DFT results

Formula & Case & Method & Remark & Result \\
\hline
amorphous SiO2 with 4.1 OH per nm² & dicarbonyl(methylcyclopentadienyl)(nitrosyl)molybdenum adsorbed on a full inhibitor layer of bis(dimethylamino)dimethylsilane (bound by SiMe2(NMe2)2 + H* → SiC4H12N* + C2H7N; 2.1 per nm²), 1.45 nm² cell & transition-state theory on r2SCAN+rVV10 & not checked against measurements; one patch of a glass that a learned potential made; the slab has a lower form; with estimated vibrations & Arrhenius activation energy of molecular desorption (250 °C) 0.65 eV; log10 of the prefactor of molecular desorption in s⁻¹ (250 °C) 17.9; log10 of the rate constant of molecular desorption in s⁻¹ (150 °C) 10.1; log10 of the rate constant of molecular desorption in s⁻¹ (250 °C) 11.6; log10 of the rate constant of molecular desorption in s⁻¹ (350 °C) 12.6 \\
clean TiN(100) & MoCl5 adsorbed on a full inhibitor layer of phenylphosphonic acid (bound by PhPO3H2 → PC6H6O3* + ½ H2; 4.5 per nm²), less one molecule per cell,, 1.78 nm² cell & transition-state theory on r2SCAN+rVV10 & not checked against measurements; each molecule is taken to wait as the bound ion; the adsorbed precursor is ionized, so this holds only at about one per cell; with estimated vibrations & Arrhenius activation energy of molecular desorption (400 °C) 2.02 eV; log10 of the prefactor of molecular desorption in s⁻¹ (400 °C) 16.8; log10 of the rate constant of molecular desorption in s⁻¹ (250 °C) -2.6; log10 of the rate constant of molecular desorption in s⁻¹ (400 °C) 1.7; log10 of the rate constant of molecular desorption in s⁻¹ (550 °C) 4.5 \\
amorphous HfO2 with 6.7 OH per nm² & (cyclopentadienyl)tris(dimethylamido)zirconium adsorbed on a full inhibitor layer of (dimethylamino)trimethylsilane (bound by SiMe3(NMe2) + H* → SiC3H9* + C2H7N; 2.5 per nm²), less one molecule per cell,, 1.19 nm² cell & transition-state theory on HSE06-D3(BJ)//r2SCAN+rVV10 & not checked against measurements; one patch of a glass that a learned potential made; with estimated vibrations & Arrhenius activation energy of molecular desorption (250 °C) 1.20 eV; log10 of the rate constant of molecular desorption in s⁻¹ (150 °C) 4.7; log10 of the rate constant of molecular desorption in s⁻¹ (250 °C) 7.4; log10 of the rate constant of molecular desorption in s⁻¹ (350 °C) 9.3 \\
clean tungsten (110) surface & HfCl4 adsorbed on a full inhibitor layer of benzoic acid (bound by PhCOOH → C7H5O2* + ½ H2; 2.0 per nm²), less one molecule per cell,, 1.48 nm² cell & transition-state theory on rev-vdW-DF2//r2SCAN+rVV10 & not checked against measurements; with estimated vibrations & Arrhenius activation energy of molecular desorption (250 °C) 3.08 eV; log10 of the rate constant of molecular desorption in s⁻¹ (150 °C) -18.4; log10 of the rate constant of molecular desorption in s⁻¹ (250 °C) -11.4; log10 of the rate constant of molecular desorption in s⁻¹ (350 °C) -6.6 \\
clean ruthenium (0001) surface & tricarbonyl(trimethylenemethane)ruthenium adsorbed on a full inhibitor layer of p-toluidine (bound by toluidine → C7H8N* + ½ H2; 1.9 per nm²), less one molecule per cell,, 1.57 nm² cell & transition-state theory on rev-vdW-DF2//r2SCAN+rVV10 & not checked against measurements; with estimated vibrations & Arrhenius activation energy of molecular desorption (250 °C) 3.41 eV; log10 of the rate constant of molecular desorption in s⁻¹ (150 °C) -22.5; log10 of the rate constant of molecular desorption in s⁻¹ (250 °C) -14.7; log10 of the rate constant of molecular desorption in s⁻¹ (350 °C) -9.4 \\
hydroxylated monoclinic ZrO2(-111) with 4.5 bridging OH nm⁻² & tricarbonyl(cycloheptatriene)molybdenum adsorbed, 1.33 nm² cell & transition-state theory on optB88-vdW//r2SCAN+rVV10 & not checked against measurements; a lower, reacted state exists; includes a rearrangement of the surface & Arrhenius activation energy of molecular desorption (250 °C) 0.99 eV; log10 of the rate constant of molecular desorption in s⁻¹ (150 °C) 6.7; log10 of the rate constant of molecular desorption in s⁻¹ (250 °C) 9.0; log10 of the rate constant of molecular desorption in s⁻¹ (350 °C) 10.5; log10 of the rate constant of molecular desorption in s⁻¹ (450 °C) 11.6 \\
amorphous MoO3 surface bearing 4.1 OH groups per square nanometer, a model of the native oxide on Mo metal & HfCl4 adsorbed on a full inhibitor layer of bis(dimethylamino)dimethylsilane (bound by SiMe2(NMe2)2 + H* → SiC4H12N* + C2H7N; 2.0 per nm²), less one molecule per cell,, 1.46 nm² cell & transition-state theory on HSE06-D3(BJ)//r2SCAN+rVV10 & not checked against measurements; one patch of a glass that a learned potential made; with estimated vibrations & Arrhenius activation energy of molecular desorption (250 °C) 1.19 eV; log10 of the rate constant of molecular desorption in s⁻¹ (150 °C) 3.6; log10 of the rate constant of molecular desorption in s⁻¹ (250 °C) 6.4; log10 of the rate constant of molecular desorption in s⁻¹ (350 °C) 8.2 \\
amorphous Si3N4 surface with 4.3 NH2 nm⁻² and 4.3 NH nm⁻² & dicobalt hexacarbonyl tert-butylacetylene adsorbed, 1.16 nm² cell & transition-state theory on rev-vdW-DF2//r2SCAN+rVV10 & not checked against measurements; a lower, reacted state exists; one patch of a glass that a learned potential made; the slab has a lower form & Arrhenius activation energy of molecular desorption (250 °C) 0.71 eV; log10 of the rate constant of molecular desorption in s⁻¹ (150 °C) 10.2; log10 of the rate constant of molecular desorption in s⁻¹ (250 °C) 11.9; log10 of the rate constant of molecular desorption in s⁻¹ (350 °C) 13.0 \\